First-principles data

- SnZr2Se5Te (Cm): rVV10 volume 28 Å³/atom